Computed values

TASK run on trigonal LiScSe2 [P-3m1] finished: hole mass (harmonic mean over directions) = 0.422 m_e
vdW-DF3-opt2 run on rhombohedral In5Ga2N3As4 [R3m] (remark: doubtful: it includes the strain energy of another functional's geometry) finished: formation energy = 0.07 eV per atom
PBEsol run on trigonal CsYTe2 [P-3m1] finished: volume = 38.3 Å³ per atom
Tersoff (force field) run on wurtzite SiC, +0.8% biaxial strain parallel to (11-20) finished: energy relative to the unstrained cell = 2.188 meV/atom, mean in-plane stress, positive in tension = 4.422 GPa